DFT results

Calculations on a neutral platinum-on-cobalt antisite defect in TiCoPtAl in R3m (relative to the pure elements, supercell of 32 atoms) with r2SCAN-L (remark: doubtful: it includes the strain energy of another functional's geometry) yield a defect formation enthalpy ΔH$_f$ of 0.0 eV.